{"compound": "wurtzite CdSe", "space_group": "P63mc", "system": "Pd on Cd's site", "method": "r2SCAN+rVV10", "remark": "this charge state isn't settled", "QTAIM charge of the Pd atom with the defect in the +1 charge state [e]": 0.37}
{"compound": "interstitial Au in a-SiN:H with 20 at.% H", "system": "q = 0, ensemble mean over amorphous models, lowest-energy site in each", "method": "DFT (r2SCAN)", "remark": "the glass is a bond-switching model; the guest binds to a flaw of the glass in some cells", "Bader charge of Au [e]": -0.58, "M_tot [Bohr magnetons]": 1}
{"compound": "reaction IrCp(CO)2* → IrCp(CO)* + CO* on Ir(111) precovered with 5.6 NH per nm²", "system": "periodic surface cell of 1.61 square nanometres", "method": "RPBE//rev-vdW-DF2", "remark": "the layer rearranges into a lower form than its reference; the layer has a lower arrangement that the search missed; counts from the reactant's rearranged layer; the top may be too high, as its layer is in a higher form than the reactant's; the search may have missed a lower arrangement of the layer", "Ea from the adsorbed reactant [eV]": 0.58}
{"compound": "diamond cubic Si", "space_group": "Fd-3m", "system": "Ga on Si's site next to Te on Si's site, in its lowest form at each charge", "method": "DFT (r2SCAN)", "relaxation volume of the defect with charge +1, electron chemical potential at the VBM [Å3]": 16.0, "defect relaxation volume in charge state +1 at EF = E_CBM [Å3]": 13.1, "biaxial strain coefficient of the formation energy ((001) plane, tensile strain positive) in charge state +1, Fermi energy at the valence-band maximum [meV/%]": -122, "dE_f/dε for uniaxial stress ∥ [110] (ε > 0 in tension, q = +1, EF = E_VBM, min. over orientations) [meV/%]": -59, "maximum strain derivative of the defect formation energy over orientations, uniaxial tension along [110], charge state +1, Fermi level at the VBM [meV/%]": -55}
{"compound": "H_O (one H on an O site) in amorphous In-Si-Zn oxide with In:Si:Zn = 3:1:2", "system": "one H–Zn bond (1.58 Å) and one H–In bond (2.03 Å), first O neighbour of H at 2.48 Å, defect in the -1 charge state", "method": "DFT (r2SCAN)", "remark": "a learned potential made the glass; this method's wavenumbers just missed their lab check", "highest hydrogen mode frequency, harmonic [cm^-1]": 1829, "Bader charge of H [e]": -0.48}
{"compound": "4H-SiC:S (P63mc, [S] = 1.3×10²¹ cm⁻³, 2.78% of Si sites)", "system": "dopants neutral and periodically repeated, site with 4 C nearest neighbours (hexagonal), cell held at the undoped r2SCAN lattice, Wyckoff site symmetry m, SOC off", "method": "LAK on r2SCAN geometries", "remark": "not checked against measurements; another form is close in energy, and other methods may prefer it", "conduction band velocity renormalization v/v_undoped at the nominal Fermi level for one electron per dopant (corrected for Brillouin-zone folding)": 0.98, "fraction of spectral weight remaining in the unfolded conduction band at the one-electron-per-dopant filling level [%]": 75, "relative S weight in conduction-band states at the one-electron-per-dopant filling level [%]": 3.7, "contribution of the replaced host atom to the conduction band before doping, at the Fermi level for one electron per dopant [%]": 1.9}
{"compound": "RhAl", "space_group": "Pm-3m, no. 221", "system": "Zn diffusion via vacancies, at an Al lattice site with a paired Al vacancy, rich limits bounded by the pure elements or by spontaneously forming vacancies, no competing compounds included", "method": "DFT (r2SCAN)", "remark": "this method missed its lab check; diffusion in real samples may be far faster", "Ea for diffusion, equilibrium cv, Rh-rich [eV]": 2.25, "Ea for diffusion, equilibrium cv, Al-rich [eV]": 4.04}
{"compound": "short-circuited W(110)/Hf0.5Zr0.5O2(001)/W(110) capacitor with a polar Pca2_1 film", "system": "8 cation planes thick, ordered alloy, bcc W strained to fit the film, abrupt single-domain model, polarization counted from cubic fluorite, with 1/2 O removed and 1/2 N added for each outermost cation at its top interface, polarized toward the top interface", "method": "RPBE on r2SCAN+rVV10 geometries", "remark": "not checked against measurements", "n-type Schottky barrier shift at the top interface with respect to the stoichiometric case [eV]": -0.70}
{"compound": "h-BN", "system": "B_{N}–H_{i} complex, at the measured lattice, charge 0, spin 1/2, about Cs symmetry, nucleus: B with 3 N at 1.44 to 1.45 Å, 3.96 Å from the atom with the most spin, mean of 2 alike", "method": "hybrid DFT (HSE06)", "remark": "in a test radical the isotropic part was over 25% off the all-electron value", "isotropic ¹¹B hyperfine coupling constant [MHz]": 8.75, "axial part b of the boron-11 hyperfine tensor (where A∥ = a + 2b) [MHz]": 1.38}
{"compound": "the reaction CH2C(CH)NH* → CH2C(CH)N* + H* on Al/Cu-terminated θ-CuAl2(101)", "method": "rev-vdW-DF2", "remark": "not checked against measurements; a pose that displaces a surface atom is lower", "reaction energy at infinite separation of the adsorbed species [eV]": -0.45}
{"compound": "4H-SiC", "space_group": "P63mc, no. 186", "system": "Mo_{Si} center, 4H polytype, charge +1, spin 1/2, on the quasi-cubic site of Si, about Cs symmetry, nucleus: C with 3 Si at 1.88 to 1.92 Å and 1 Mo at 1.97 Å, 1.97 Å from the atom with the most spin", "method": "DD-PBE0 on HSE06 geometries", "¹³C Fermi contact term a [MHz]": -12.4, "b(¹³C) (where A∥ = a + 2b) [MHz]": 1.34, "atomic spin population (Voronoi partitioning) [electrons]": 0.012}
{"compound": "a-InGaZnO4 at a low density of 5.53 g/cm³", "system": "In atom (bonded to 4 O; to 5 O without the defect; 2.51 Å from the defect) at an O vacancy with one H 2.5 Å away (charge -1; as H on metal; the missing O was bonded to 4 In; the metals nearest to the vacant site are In at 1.9 Å, In at 2.0 Å, In at 2.5 Å, In at 2.7 Å and Ga at 3.6 Å)", "method": "DFT (r2SCAN)", "remark": "not checked against measurements; a learned potential made the glass; metals trap two of the electrons, and in HSE06 such forms are almost never as stable as charge +1; includes a lasting rearrangement of the glass; without the cell's charged background, about 0.2 eV higher per unit of positive charge; with the core hole its sign may differ", "initial-state ΔBE(In 1s) vs. the In mean in the defect-free film [eV]": 0.17, "defect-induced initial-state shift in the In 1s binding energy of the same atom [eV]": 0.24}
{"compound": "Ti at the Rh(111)/N-terminated wurtzite AlN(000-1) coincidence interface", "system": "Γ = 1/0.75 atoms/nm², 4:3 interface supercell, twisted by 30°, AlN lattice strained -0.1% and -0.1%", "method": "DFT (PBEsol)", "remark": "the same calculation in r2SCAN missed its lab check; an idealized interface, with no sites tried inside the AlN; includes a transfer of charge that parted faces wouldn't have", "change in Griffith work of interfacial separation per solute atom (Rice-Wang, negative if embrittling), solute on the AlN fracture surface [eV]": -2.78}
{"compound": "amorphous InZnO_x (In/Zn = 1/5)", "system": "In atom (neighbours O at 2.11, 2.12, 2.12, 2.22 and 2.25 Å; nearest metal Zn at 3.07 Å; 3.85 Å from the defect) at an O vacancy holding one H (charge 0; as H on metal; the missing O was bonded to 1 In and 3 Zn; nearest metals Zn at 1.7 Å, Zn at 2.0 Å, Zn at 2.2 Å, In at 2.7 Å and Zn at 3.2 Å)", "method": "HSE06 on r2SCAN geometries", "remark": "a learned potential made the glass", "local s spin magnetization inside the PAW sphere [electrons]": 0.002, "p component of the local spin magnetization in the PAW sphere [electrons]": 0.003, "on-site d spin population (PAW sphere) [electrons]": 0.001}
{"compound": "dissociation of adsorbed CH3CNHCH into adsorbed CH3CNCH and H on the Co/Si-terminated CoSi2(110) surface", "method": "RPBE//rev-vdW-DF2", "remark": "not checked against measurements", "reaction energy at infinite separation of the adsorbed species [eV]": 0.03}
{"compound": "amorphous SiO2 surface with 1.4 free OH/nm²", "system": "etch step (*O)Si(OH)3 + H2O(g) + H2O(g) → *OH + H2O(g) + Si(OH)4(g) (H2O breaking the last Si-O back bond, with a second H2O as the proton's relay; once the site has reacted with 2 H2O), initial coordination shell of the reacting Si: 4 O at 1.62, 1.63, 1.63 and 1.64 Å, scissile bond 1.64 Å, supercell area 1.45 nm²", "method": "r2SCAN+rVV10", "remark": "one patch of a glass that a learned potential made; one site of one small amorphous model; the surface is metastable, as it has a lower form", "E_HOMO (slab, before reaction, vs. vacuum) [eV]": -8.06, "pre-reaction lowest unoccupied energy level of the slab with respect to vacuum [eV]": -2.15, "vacuum-referenced energy of the slab's highest occupied state after reaction and desorption of any volatile product [eV]": -8.02, "lowest unoccupied energy level of the slab relative to vacuum after the reaction step and removal of any gaseous product [eV]": -2.01}
{"compound": "IrSi", "space_group": "Pnma, no. 62", "system": "Zr diffusion via vacancies, Ir-site species + V_Ir pair, cell setting b < a < c, chemical-potential range cut off by elemental precipitation or spontaneous vacancies, stability against other compounds not imposed", "method": "DFT (r2SCAN)", "remark": "this method missed its lab check; may not be converged with the cell's size; diffusion in real samples may be far faster", "Ea for diffusion, equilibrium cv, Ir-rich [eV]": 3.77, "Ea for diffusion, equilibrium cv, Si-rich [eV]": 2.30}
{"compound": "the gas-phase ion-pair formation e⁻ + Ti(NMe2)3(O2CH) → Ti(NMe2)3⁺ + O2CH⁻ + e⁻", "method": "B2GP-PLYP-D3(BJ)//ωB97X-D3(BJ)", "remark": "not checked against measurements", "thermochemical threshold at 0 K [eV]": 7.11}
{"compound": "the aqueous cleavage of the Zn-S bond of Zn(OH)(H2O)2-SH (a cluster model of ZnS) by H3PO4", "system": "3 further explicit waters, etchant at 1 mol/L, a path on which the metal first binds the new group", "method": "PBE0-D3(BJ)/SMD//B3LYP-D4", "remark": "this method missed its lab check; includes the metal's uptake of water; the metal may hold too few waters", "ΔG(separated reactants → reactant complex) at 25 °C [kJ mol⁻¹]": -48.3, "G_rel of the 1st TS (forming Zn–O bond, 25 °C, zero at separated reactants) [kJ mol⁻¹]": -29.0, "G(intermediate) − G(separated reactants) at 25 °C (bond intact, new non-aqua ligand on the metal) [kJ mol⁻¹]": -67.3, "G_rel(TS2) at 25 °C (Zn–S bond rupture, isolated reactants = 0) [kJ mol⁻¹]": -10.8, "Gibbs free energy of the product complex relative to the separated reactants at 25 °C [kJ mol⁻¹]": -6.9}
{"compound": "crystalline BAs (F-43m) containing 3.12 Si_As impurities per hundred As sites (1.1×10²¹ cm⁻³)", "system": "periodically repeated neutral dopants, lattice constants fixed at the undoped r2SCAN values, no SOC", "method": "DFT (r2SCAN)", "remark": "not checked against measurements", "εv − εF [eV]": 0.377, "EC − EF [eV]": 1.693}
{"compound": "Co", "space_group": "Fm-3m, no. 225", "system": "substitutional-interstitial Mn-N pair (Mn on the Co site), 108-site supercell, pair separation 3.96 Å, 1 common host neighbor, N coordinated by 6 Co", "method": "PBEsol on rescaled r2SCAN geometries", "remark": "not checked against measurements", "pair binding energy (positive when binding is favorable) [eV]": -0.007}
{"compound": "CH3 on CH3-precovered (7.8 nm⁻²) Al/Ir-terminated IrAl(110)", "system": "periodic surface cell of 1.02 square nanometres", "method": "optB88-vdW//rev-vdW-DF2", "remark": "the same calculation in rev-vdW-DF2 missed its lab check on clean surfaces", "adsorption energy E_ads (negative = bound) [eV]": -0.81, "shift in adsorption energy vs. the clean surface (positive if weaker) [eV]": 1.18}
{"compound": "Mo3Al", "space_group": "Pm-3n, no. 223", "system": "vanadium diffusion via vacancies, occupying the Mo lattice site, associated with a missing Mo atom", "method": "DFT (r2SCAN)", "QTAIM (Bader) net atomic charge of V at the saddle point [e]": 0.58, "transition-state vanadium magnetic moment [Bohr magnetons]": 0, "saddle-point relaxation volume [Å3]": -3.1, "closest V-Mo contact in the saddle-point configuration [Å]": 2.42, "closest V-Al contact in the saddle-point configuration [Å]": 2.67}
{"compound": "Mo3Si", "space_group": "Pm-3n, no. 223", "system": "Os_{Mo} center", "method": "optB86b-vdW on r2SCAN geometries", "remark": "not checked against measurements", "dissolution energy of Os with elemental bulk Os and Mo as reference states [eV]": 0.90}
{"compound": "tetragonal SrTiO3", "space_group": "I4/mcm, no. 140", "system": "Pt_{Ti} center, N↑ − N↓ equivalent to 1 μB at q = +1 and 0 μB at q = 0", "method": "DD-r2SCAN", "remark": "the carrier changes its orbital on the way; depends on the cell's size; may include a distortion of the host itself; from an extrapolated curve; such barriers missed their lab check, and real ones can be far lower", "classical thermal barrier for hole capture from the 1D configuration-coordinate model, starting charge state 0 [eV]": 0.00}
{"compound": "InP", "space_group": "F-43m, no. 216", "system": "In vacancy at the P-core 30° Shockley partial, Burgers vector 1/6⟨112⟩, line along ⟨110⟩, glide plane (111), core structure: glide set, with its core atoms paired along the line, one defect per 16.7 Å of line", "method": "HSE06 on r2SCAN geometries", "remark": "not checked against measurements; a neighbour fills the vacancy at the core or in the bulk", "most stable charge state at the dislocation core with the Fermi level at mid-gap [e]": 1, "most stable charge state in the bulk with the Fermi level at mid-gap [e]": 1, "bulk defect level (+3/+1) above Ev [eV]": 0.39, "bulk defect level (+1/-3) above Ev [eV]": 1.08}
{"compound": "silicon dangling bond back-bonded to three N atoms with an Cl atom added, near the interface of Si3N4 on the polar faces of Al0.25Ga0.75N", "system": "1.0 Å into amorphous Si3N4 from interface 2 (N face, (000-1), of Al0.25Ga0.75N)", "method": "HISS", "remark": "one site in one model; shallow levels aren't counted; a lower structure may be missing", "equilibrium defect charge state across the full band gap of Al0.25Ga0.75N [e]": 0.00}
{"compound": "HfZrO4", "space_group": "Pc, no. 7", "system": "La_{Zr}–Ta_{Hf} complex, polar orthorhombic phase, Hf and Zr in alternate (001) planes, charge -1, spin 1/2, about C1 symmetry, nucleus: O with 1 Ta at 2.14 Å, 2 Zr at 2.14 to 2.29 Å and 1 Hf at 2.20 Å, 2.14 Å from the atom with the most spin", "method": "hybrid DFT (HSE06)", "¹⁷O HFC principal value Aii (lowest in magnitude) [MHz]": 4.26, "¹⁷O A-tensor eigenvalue of intermediate magnitude [MHz]": -4.92, "largest-magnitude principal value of the ¹⁷O hyperfine tensor [MHz]": 5.40, "core-polarization contribution to the ¹⁷O isotropic hyperfine coupling constant [MHz]": 1.16}
{"compound": "reaction of [Ge(H2O)4]²⁺ with C3H2O4²⁻ in water to give [Ge(C3H2O4)(H2O)] and 3 H2O", "system": "ligand, in any protonation state: malonate", "method": "PBE0-D3(BJ)/SMD//B3LYP-D4 with no outer waters", "remark": "the same calculation in ωB97M-V/SMD missed its lab check; the method's mean absolute error on like measurements is 10.0 log units", "log₁₀ K_bind (25 °C)": 29.3}
{"compound": "(0001)-oriented wurtzite AlN between short-circuited (110)-oriented IrAl electrodes", "system": "8 cation planes thick, CsCl-type IrAl strained to fit the film, abrupt single-domain model, polarized from bottom to top, with one N vacancy in the outermost layer at the top interface, one per 83 Å², neutral cell, planes counted from the interface that the polarization points away from", "method": "r2SCAN+rVV10", "remark": "not checked against measurements; the electrode is strained by up to 5.8%", "out-of-plane polar offset Δz(cation–anion) at cation plane 1 [Å]": 0.57, "out-of-plane polar offset Δz(cation–anion) at cation plane 2 [Å]": 0.58, "out-of-plane polar offset Δz(cation–anion) at cation plane 3 [Å]": 0.59, "out-of-plane polar offset Δz(cation–anion) at cation plane 4 [Å]": 0.59, "out-of-plane polar offset Δz(cation–anion) at cation plane 5 [Å]": 0.58, "out-of-plane polar offset Δz(cation–anion) at cation plane 6 [Å]": 0.59}
{"compound": "Ni2Al3", "space_group": "P-3m1, no. 164", "system": "mode I cleavage on (11-20), Strukturbericht D5_13, fracture plane between atomic layers 2.00 Å apart, Ni+Al outermost on each half", "method": "DFT (r2SCAN)", "cleavage stress σ at an opening of 1.05 Å (unrelaxed) [GPa]": 20.5, "cleavage stress σ at an opening of 1.4 Å (unrelaxed) [GPa]": 14.8, "cleavage stress σ at an opening of 1.9 Å (unrelaxed) [GPa]": 7.43, "cleavage stress σ at an opening of 2.6 Å (unrelaxed) [GPa]": 2.35, "cleavage stress σ at an opening of 3.6 Å (unrelaxed) [GPa]": 0.47}
{"compound": "bare GaN(10-10)", "system": "C atom (in C6O5W; bonded to O and W, and to N of the surface) of reacted W(CO)6 (split into C6O5W (on Ga and N) and O (on Ga)), coverage 1.01 per nm²", "method": "r2SCAN on r2SCAN+rVV10 geometries", "remark": "other products may be lower", "Bader atomic charge q(C) in the electronic ground state [e]": 0.98}